Relaxed structures from a DFT study of ZrCp(NMe2)3 adsorbed on bare GaAs(110)

They can include metastable forms and reference structures, such as a clean host or a free molecule. Learned potentials proposed many of the starting structures, and made any amorphous part.

A slab (As30C11Ga30H23N3Zr), relaxed in r2SCAN+rVV10 with the first 24 atoms held:
98
Lattice="11.9803 0 0 0 11.2952 0 0 0 32" pbc="T T F"
As 1.997 1.584 5
As 5.99 1.583 5.001
As 9.984 1.584 5
As 1.997 7.231 5
As 5.99 7.231 5
As 9.984 7.231 5
Ga 0 0.397 5.671
Ga 3.993 0.396 5.671
Ga 7.987 0.396 5.671
Ga 0 6.044 5.671
Ga 3.993 6.044 5.671
Ga 7.987 6.044 5.671
Ga 1.996 2.787 7.159
Ga 5.99 2.787 7.159
Ga 9.984 2.787 7.159
As 0 4.211 7.239
As 3.993 4.21 7.239
As 7.987 4.21 7.239
Ga 1.997 8.434 7.158
Ga 5.99 8.434 7.159
Ga 9.984 8.434 7.158
As 0 9.858 7.238
As 3.994 9.858 7.238
As 7.987 9.858 7.238
As 2.005 1.412 9.231
As 5.98 1.402 9.202
As 9.98 1.405 9.216
Ga 0.011 5.666 9.217
Ga 3.993 5.66 9.221
Ga 7.995 5.676 9.209
As 2.009 7.104 9.247
As 5.986 7.096 9.24
As 9.995 7.092 9.223
Ga 0.008 11.279 9.24
Ga 7.98 11.275 9.234
Ga 3.989 11.246 9.3
Ga 6.015 2.797 11.212
As 4.006 4.198 11.19
As 7.996 4.225 11.168
As 11.97 4.187 11.168
As 0.015 9.834 11.239
As 7.98 9.833 11.232
Ga 2.003 2.799 11.27
Ga 9.974 2.785 11.252
Ga 2.044 8.443 11.346
Ga 5.947 8.444 11.327
Ga 9.986 8.428 11.301
As 4.004 9.931 11.389
Ga 8.019 0.409 12.739
Ga 11.928 5.984 12.743
Ga -0.001 0.393 12.77
Ga 3.983 5.996 12.785
Ga 7.976 6.014 12.769
Ga 4.074 0.353 13.224
As 1.967 1.606 13.397
As 9.996 1.594 13.42
As 6.11 1.695 13.352
As 1.946 7.113 13.446
As 5.98 7.176 13.465
As 9.97 7.2 13.455
H 4.196 3.493 14.401
H 3.724 8.969 14.623
H 2.247 9.93 14.646
H 5.844 9.934 14.964
N 4.011 11.003 15.142
C 3.202 9.774 15.152
C 3.997 3.5 15.462
H 11.859 0.131 15.581
H 1.925 4.282 15.583
C 5.344 10.63 15.65
H 5.979 0.215 15.763
H 11.34 2.545 15.94
C 2.807 3.921 16.091
H 3.018 9.424 16.176
H 5.892 2.683 16.288
H 1.266 10.726 16.435
C 0.466 0.178 16.513
Zr 3.005 1.386 16.498
C 4.894 3.055 16.466
H 5.249 10.129 16.617
N 0.996 1.504 16.755
C 11.915 2.475 16.874
H 0.33 3.46 17.109
H 11.794 11.141 17.332
C 2.964 3.741 17.484
H 11.213 2.187 17.669
C 4.254 3.214 17.717
H 5.562 0.667 18.093
N 3.483 0.297 18.201
H 2.226 3.946 18.244
H 4.669 2.966 18.681
C 4.817 0.243 18.767
H 1.513 11.161 18.813
H 5.12 10.503 18.983
C 2.536 11.079 19.172
H 2.737 10.023 19.403
H 4.868 0.796 19.719
H 2.602 0.337 20.122

A slab (As30C11Ga30H23N3Zr), relaxed in r2SCAN+rVV10 with the first 24 atoms held:
98
Lattice="11.9803 0 0 0 11.2952 0 0 0 32" pbc="T T F"
As 1.997 1.584 5
As 5.99 1.583 5.001
As 9.984 1.584 5
As 1.997 7.231 5
As 5.99 7.231 5
As 9.984 7.231 5
Ga 0 0.397 5.671
Ga 3.993 0.396 5.671
Ga 7.987 0.396 5.671
Ga 0 6.044 5.671
Ga 3.993 6.044 5.671
Ga 7.987 6.044 5.671
Ga 1.996 2.787 7.159
Ga 5.99 2.787 7.159
Ga 9.984 2.787 7.159
As 0 4.211 7.239
As 3.993 4.21 7.239
As 7.987 4.21 7.239
Ga 1.997 8.434 7.158
Ga 5.99 8.434 7.159
Ga 9.984 8.434 7.158
As 0 9.858 7.238
As 3.994 9.858 7.238
As 7.987 9.858 7.238
Ga 0.011 0.019 9.215
Ga 3.993 0.013 9.22
Ga 7.994 0.029 9.209
As 5.986 1.449 9.24
As 9.994 1.444 9.223
As 2.008 1.456 9.247
Ga 0.008 5.633 9.24
Ga 7.979 5.628 9.234
As 5.98 7.05 9.203
As 2.006 7.061 9.23
As 9.979 7.053 9.216
Ga 3.989 5.599 9.301
As 0.015 4.188 11.24
As 7.98 4.183 11.23
Ga 6.014 8.443 11.215
As 4.007 9.847 11.19
As 11.968 9.837 11.166
As 7.994 9.874 11.169
Ga 2.043 2.796 11.346
Ga 5.946 2.796 11.327
Ga 9.986 2.78 11.301
Ga 9.972 8.435 11.25
Ga 2.003 8.452 11.266
As 4.003 4.283 11.39
Ga 11.928 0.337 12.742
Ga 8.019 6.053 12.737
Ga 3.983 0.35 12.787
Ga 7.975 0.369 12.771
Ga -0.001 6.045 12.767
Ga 4.07 5.999 13.227
As 1.945 1.468 13.447
As 9.994 7.243 13.416
As 1.968 7.259 13.391
As 6.11 7.335 13.353
As 5.979 1.532 13.467
As 9.969 1.553 13.456
H 4.231 9.146 14.383
H 3.675 3.334 14.656
H 2.211 4.316 14.655
H 5.806 4.277 14.991
N 3.986 5.371 15.149
C 3.161 4.154 15.169
C 4.027 9.164 15.443
H 1.968 9.983 15.548
H 11.819 5.879 15.57
C 5.312 4.987 15.667
H 5.957 5.86 15.774
H 11.344 8.297 15.906
C 2.841 9.61 16.063
H 2.964 3.821 16.198
H 5.903 8.319 16.284
H 1.214 5.157 16.425
C 0.427 5.92 16.5
Zr 2.989 7.077 16.484
C 4.91 8.71 16.455
H 5.207 4.497 16.638
N 0.982 7.236 16.734
C 11.92 8.23 16.84
H 0.355 9.211 17.057
H 11.75 5.603 17.322
C 2.988 9.437 17.457
H 11.215 7.971 17.641
C 4.267 8.888 17.701
H 5.525 6.322 18.11
N 3.439 5.989 18.196
H 2.249 9.66 18.212
H 4.672 8.639 18.669
H 1.455 5.595 18.792
C 4.764 5.915 18.778
H 5.047 4.876 19.003
C 2.473 5.492 19.159
H 2.652 4.431 19.388
H 4.815 6.473 19.727
H 2.542 6.042 20.111

A slab (As30C11Ga30H23N3Zr), relaxed in r2SCAN+rVV10 with the first 24 atoms held:
98
Lattice="11.9803 0 0 0 11.2952 0 0 0 32" pbc="T T F"
As 1.997 1.584 5
As 5.99 1.583 5.001
As 9.984 1.584 5
As 1.997 7.231 5
As 5.99 7.231 5
As 9.984 7.231 5
Ga 0 0.397 5.671
Ga 3.993 0.396 5.671
Ga 7.987 0.396 5.671
Ga 0 6.044 5.671
Ga 3.993 6.044 5.671
Ga 7.987 6.044 5.671
Ga 1.996 2.787 7.159
Ga 5.99 2.787 7.159
Ga 9.984 2.787 7.159
As 0 4.211 7.239
As 3.993 4.21 7.239
As 7.987 4.21 7.239
Ga 1.997 8.434 7.158
Ga 5.99 8.434 7.159
Ga 9.984 8.434 7.158
As 0 9.858 7.238
As 3.994 9.858 7.238
As 7.987 9.858 7.238
As 2.005 1.403 9.207
As 5.983 1.407 9.225
As 9.991 1.402 9.217
Ga 3.995 5.664 9.215
Ga 7.98 5.669 9.217
Ga 11.975 5.674 9.212
As 2.001 7.099 9.243
As 5.981 7.106 9.246
As 9.979 7.094 9.226
Ga 0.01 11.271 9.24
Ga 7.983 11.279 9.237
Ga 3.995 11.247 9.299
Ga 1.979 2.792 11.223
As 3.985 4.191 11.172
As 8 4.181 11.162
As 11.972 4.214 11.167
As 7.978 9.831 11.235
Ga 5.986 2.794 11.26
Ga 9.993 2.778 11.255
Ga 2.041 8.448 11.332
Ga 5.941 8.45 11.342
Ga 9.992 8.432 11.307
As 0.013 9.849 11.254
As 3.982 9.94 11.391
Ga 8.044 5.975 12.736
Ga 8.005 0.393 12.757
Ga 11.969 0.426 12.777
Ga 0.008 6.004 12.766
Ga 4.007 5.984 12.763
Ga 3.926 0.356 13.239
As 6.033 1.599 13.383
As 9.97 1.601 13.436
As 1.903 1.721 13.385
As 6.044 7.105 13.422
As 2.009 7.157 13.46
As 9.999 7.193 13.456
H 4.391 3.811 14.433
H 4.16 8.954 14.401
H 5.698 9.808 14.556
H 2.102 10.001 14.88
H 6.721 4.33 15.044
C 4.724 9.658 15.023
N 4 10.933 15.145
H 3.434 2.781 15.497
C 4.182 3.596 15.496
C 2.64 10.605 15.622
H 7.586 10.572 15.588
H 2.072 0.216 15.827
H 3.676 4.465 15.941
H 8.296 1.828 16.001
H 4.874 9.171 15.993
C 6.399 4.236 16.095
N 5.38 3.229 16.215
H 6.029 5.221 16.407
Zr 5.168 1.229 16.517
H 2.689 10.009 16.538
C 7.34 11.171 16.452
C 7.733 1.21 16.685
H 7.273 3.987 16.694
C 6.593 10.729 17.575
H 6.171 9.745 17.707
N 3.65 1.292 17.912
C 7.224 1.596 17.946
H 3.32 3.369 17.928
H 1.916 2.393 18.401
H 7.327 2.567 18.407
H 3.827 10.533 18.356
C 6.531 0.498 18.501
C 3.011 2.472 18.46
C 3.308 0.133 18.708
H 2.23 11.216 18.669
H 6.028 0.482 19.456
H 3.269 2.605 19.522
H 3.573 0.278 19.767

A slab (As30C11Ga30H23N3Zr), relaxed in r2SCAN+rVV10 with the first 24 atoms held:
98
Lattice="11.9803 0 0 0 11.2952 0 0 0 32" pbc="T T F"
As 1.997 1.584 5
As 5.99 1.583 5.001
As 9.984 1.584 5
As 1.997 7.231 5
As 5.99 7.231 5
As 9.984 7.231 5
Ga 0 0.397 5.671
Ga 3.993 0.396 5.671
Ga 7.987 0.396 5.671
Ga 0 6.044 5.671
Ga 3.993 6.044 5.671
Ga 7.987 6.044 5.671
Ga 1.996 2.787 7.159
Ga 5.99 2.787 7.159
Ga 9.984 2.787 7.159
As 0 4.211 7.239
As 3.993 4.21 7.239
As 7.987 4.21 7.239
Ga 1.997 8.434 7.158
Ga 5.99 8.434 7.159
Ga 9.984 8.434 7.158
As 0 9.858 7.238
As 3.994 9.858 7.238
As 7.987 9.858 7.238
As 2.004 1.408 9.225
As 5.983 1.404 9.207
As 9.977 1.403 9.217
Ga 0.008 5.67 9.217
Ga 3.993 5.666 9.214
Ga 7.993 5.673 9.211
As 2.007 7.107 9.244
As 5.988 7.099 9.243
As 9.989 7.095 9.226
Ga 0.004 11.28 9.237
Ga 7.978 11.272 9.239
Ga 3.993 11.249 9.298
Ga 6.009 2.793 11.224
As 4.004 4.194 11.17
As 7.997 4.216 11.168
As 11.969 4.182 11.162
As 0.011 9.833 11.234
Ga 2.004 2.798 11.258
Ga 9.976 2.779 11.256
Ga 5.948 8.448 11.332
Ga 9.978 8.433 11.307
Ga 2.047 8.452 11.339
As 7.976 9.849 11.252
As 4.007 9.94 11.388
Ga 11.924 5.978 12.735
Ga 8.003 0.425 12.776
Ga 11.964 0.394 12.757
Ga 3.981 5.987 12.761
Ga 7.979 6.006 12.767
Ga 4.063 0.356 13.236
As 1.958 1.6 13.38
As 9.999 1.602 13.437
As 6.088 1.719 13.383
As 1.944 7.11 13.418
As 5.978 7.159 13.46
As 9.969 7.195 13.456
H 3.602 3.838 14.394
H 3.802 8.96 14.41
H 2.273 9.829 14.562
H 5.872 9.99 14.877
H 1.271 4.361 15.02
C 3.246 9.673 15.028
N 3.983 10.941 15.142
H 4.565 2.815 15.459
C 3.818 3.631 15.458
H 0.386 10.63 15.601
C 5.34 10.601 15.619
H 5.916 0.207 15.821
H 4.33 4.503 15.892
H 11.682 1.893 16.009
H 3.093 9.193 16.002
C 1.607 4.281 16.069
N 2.626 3.272 16.188
H 1.985 5.27 16.36
Zr 2.83 1.271 16.496
H 5.285 10.009 16.536
C 0.646 11.231 16.46
C 0.266 1.274 16.691
H 0.741 4.043 16.683
C 1.402 10.789 17.577
H 1.817 9.802 17.709
N 4.363 1.342 17.875
C 0.792 1.663 17.944
H 4.697 3.418 17.874
H 6.107 2.443 18.328
H 4.178 10.59 18.349
C 5.013 2.524 18.405
H 0.702 2.637 18.4
C 1.483 0.561 18.497
H 5.785 11.265 18.625
C 4.71 0.19 18.68
H 1.996 0.547 19.446
H 4.774 2.663 19.471
H 4.465 0.352 19.741

A slab (As30C11Ga30H23N3Zr), relaxed in r2SCAN+rVV10 with the first 24 atoms held:
98
Lattice="11.9803 0 0 0 11.2952 0 0 0 32" pbc="T T F"
As 1.997 1.584 5
As 5.99 1.583 5.001
As 9.984 1.584 5
As 1.997 7.231 5
As 5.99 7.231 5
As 9.984 7.231 5
Ga 0 0.397 5.671
Ga 3.993 0.396 5.671
Ga 7.987 0.396 5.671
Ga 0 6.044 5.671
Ga 3.993 6.044 5.671
Ga 7.987 6.044 5.671
Ga 1.996 2.787 7.159
Ga 5.99 2.787 7.159
Ga 9.984 2.787 7.159
As 0 4.211 7.239
As 3.993 4.21 7.239
As 7.987 4.21 7.239
Ga 1.997 8.434 7.158
Ga 5.99 8.434 7.159
Ga 9.984 8.434 7.158
As 0 9.858 7.238
As 3.994 9.858 7.238
As 7.987 9.858 7.238
As 1.996 1.425 9.227
As 5.989 1.427 9.226
As 9.984 1.427 9.229
Ga 3.993 5.649 9.229
Ga 0.002 5.651 9.232
Ga 7.989 5.651 9.229
As 2 7.084 9.236
As 5.991 7.081 9.234
As 9.985 7.083 9.232
Ga 0.001 11.287 9.234
Ga 3.994 11.285 9.239
Ga 7.984 11.288 9.236
As 0.003 4.217 11.225
As 3.99 4.205 11.206
As 7.988 4.213 11.22
As 0.006 9.846 11.227
As 3.999 9.857 11.24
As 7.98 9.856 11.236
Ga 1.995 2.785 11.289
Ga 5.99 2.792 11.286
Ga 9.987 2.795 11.287
Ga 2.007 8.425 11.321
Ga 5.986 8.423 11.316
Ga 9.98 8.438 11.305
Ga 0.01 0.395 12.775
Ga 4.009 0.378 12.837
Ga 7.989 0.404 12.792
Ga 3.985 5.972 12.847
Ga 7.985 6.045 12.789
Ga 11.979 6.045 12.803
As 1.998 1.586 13.438
As 6.003 1.614 13.444
As 9.998 1.587 13.442
As 2.001 7.218 13.478
As 5.98 7.207 13.467
As 9.978 7.232 13.467
H 3.977 4.394 14.547
H 4.317 10.507 14.707
H 6.786 10.033 14.941
H 5.615 4.397 15.218
H 7.776 3.589 15.436
C 4.564 4.383 15.507
H 2.173 3.351 15.807
C 4.319 10.719 15.813
H 3.526 0.157 16.001
H 4.323 5.332 16.014
C 6.617 10.184 16.024
H 8.605 1.139 16.053
N 4.227 3.234 16.291
H 4.022 9.76 16.265
N 5.597 11.175 16.27
C 7.712 3.136 16.415
H 6.322 9.199 16.416
H 7.563 10.466 16.483
C 8.147 1.834 16.74
C 2.829 3.3 16.688
Zr 5.578 1.815 17.072
H 2.546 2.421 17.266
H 2.628 4.195 17.298
C 7.18 3.725 17.585
H 6.756 4.716 17.662
C 7.895 1.615 18.113
C 7.298 2.784 18.638
H 8.101 0.707 18.663
N 4.484 1.312 18.741
H 4.636 10.52 18.675
H 4.235 3.354 19.189
C 4.321 0.014 19.358
C 4.078 2.371 19.642
H 3.272 11.131 19.634
H 6.979 2.93 19.659
H 3.01 2.295 19.893
H 4.914 11.219 20.282
H 4.638 2.341 20.59

A slab (As30C11Ga30H23N3Zr), relaxed in r2SCAN+rVV10 with the first 24 atoms held:
98
Lattice="11.9803 0 0 0 11.2952 0 0 0 32" pbc="T T F"
As 1.997 1.584 5
As 5.99 1.583 5.001
As 9.984 1.584 5
As 1.997 7.231 5
As 5.99 7.231 5
As 9.984 7.231 5
Ga 0 0.397 5.671
Ga 3.993 0.396 5.671
Ga 7.987 0.396 5.671
Ga 0 6.044 5.671
Ga 3.993 6.044 5.671
Ga 7.987 6.044 5.671
Ga 1.996 2.787 7.159
Ga 5.99 2.787 7.159
Ga 9.984 2.787 7.159
As 0 4.211 7.239
As 3.993 4.21 7.239
As 7.987 4.21 7.239
Ga 1.997 8.434 7.158
Ga 5.99 8.434 7.159
Ga 9.984 8.434 7.158
As 0 9.858 7.238
As 3.994 9.858 7.238
As 7.987 9.858 7.238
As 2.006 1.403 9.207
As 5.984 1.407 9.225
As 9.992 1.402 9.217
Ga 3.995 5.665 9.215
Ga 7.98 5.669 9.216
Ga 11.976 5.674 9.212
As 2.001 7.099 9.243
As 5.981 7.106 9.245
As 9.98 7.095 9.226
Ga 0.011 11.271 9.24
Ga 7.984 11.279 9.237
Ga 3.996 11.247 9.299
Ga 1.981 2.792 11.224
As 3.985 4.192 11.171
As 8.001 4.18 11.161
As 11.974 4.214 11.167
As 7.979 9.831 11.235
Ga 5.986 2.796 11.258
Ga 9.995 2.778 11.254
Ga 2.042 8.447 11.332
Ga 5.942 8.449 11.342
Ga 9.992 8.432 11.308
As 0.014 9.848 11.254
As 3.983 9.939 11.39
Ga 8.046 5.973 12.736
Ga 8.007 0.394 12.754
Ga 11.971 0.426 12.776
Ga 0.009 6.004 12.766
Ga 4.007 5.984 12.763
Ga 3.93 0.354 13.239
As 6.035 1.6 13.38
As 9.973 1.602 13.433
As 1.906 1.72 13.385
As 6.045 7.103 13.421
As 2.01 7.157 13.461
As 10 7.193 13.456
H 4.397 3.813 14.446
H 4.158 8.951 14.398
H 5.7 9.797 14.557
H 2.104 10.007 14.887
C 4.724 9.652 15.021
H 6.727 4.341 15.058
N 4.007 10.93 15.144
H 3.449 2.767 15.501
C 4.191 3.587 15.508
H 7.619 10.59 15.538
C 2.647 10.611 15.626
H 2.084 0.225 15.828
H 8.314 1.846 15.98
H 3.679 4.448 15.96
H 4.869 9.163 15.992
C 6.406 4.238 16.109
N 5.393 3.223 16.222
H 6.029 5.219 16.427
C 7.374 11.176 16.412
Zr 5.193 1.22 16.508
H 2.697 10.019 16.544
C 7.76 1.214 16.66
H 7.282 3.991 16.706
C 6.639 10.714 17.533
H 6.225 9.725 17.654
N 3.686 1.267 17.916
C 7.257 1.581 17.929
H 3.338 3.341 17.939
H 1.942 2.352 18.404
H 7.357 2.546 18.402
H 3.88 10.508 18.358
C 6.575 0.469 18.474
C 3.036 2.439 18.467
C 3.354 0.103 18.711
H 2.277 11.179 18.672
H 6.079 0.437 19.431
H 3.289 2.571 19.53
H 3.617 0.251 19.77
